Calculated properties

When InMg₄NbO₈ in No. 82 is calculated with GGA-PBE (remark: doubtful), the hole mass (harmonic mean over directions) is 3.735 m_e.
When zirconium orthogermanate (ZrGeO₄) in No. 65 is calculated with GGA-PBE, the hole mass (harmonic mean over directions) is 1.757 m_e, the shear modulus (Hill average) is 102.4 GPa, the Young's modulus (Hill average) is 262.0 GPa, the Poisson's ratio (Hill average) is 0.280 and the longitudinal speed of sound in a polycrystal is 7.805 km/s.
When ordered Ge₀.₅Si₀.₅O₂ in No. 5 (-3.6% biaxial strain in the (001) plane, other dimensions held) is calculated with vdW-DF-cx (remark: doubtful), the hole mass (harmonic mean over directions) is 3.485 m_e.
When AlAuO₃ in No. 15 is calculated with GGA-PBEsol, the hole mass (harmonic mean over directions) is 1.744 m_e.
We ran r2SCAN+D3(BJ) on Al₃O₆Sc in No. 148 (remark: doubtful) and found that its hole mass (harmonic mean over directions) is 1.363 m_e.
We ran GGA-PBE on AlIn₃O₈Zn₂ in No. 166 (remark: doubtful) and found that its hole mass (harmonic mean over directions) is 1.327 m_e.
We ran r²SCAN on CdZn4S5 in I-4m2 and found that its hole mass (harmonic mean over directions) is 0.402 m_e.
We ran r2SCAN+D3(BJ) on InS₂Se₂Ta in No. 6 and found that its hole mass (harmonic mean over directions) is 0.413 m_e.